crystal	system	method	remark	intensity-weighted band centre (harmonic) [cm^-1]
clean Si(001)-2×1	band of the bend of GeH bonded to three Si (2 modes per cell) at the reacting site after the step AsH3(g) → AsH2* + H* (at neighbouring atoms of two dimers in one row (bare Si and bare Ge)), 2.4 nm² cell	DFT-PBEsol	the product may have lower forms	526
α-cristobalite SiO2(101) surface with 4.9 single silanol groups per nm²	band of the bend of CH bonded to two C and Hf (mixed with the C-C stretch of CH bonded to two C and Hf; O-C stretch of CH3 bonded to O; the 2nd highest in wavenumber of 5 such; 6 modes per cell) at the reacting site after the step O-H* + Hf(MeCp)2Me(OMe) → O-Hf(MeCp)2(OMe)* + CH4, 1.6 nm² supercell	DFT-PBEsol	such values missed their lab check in r2SCAN+rVV10; the product may have lower forms	1047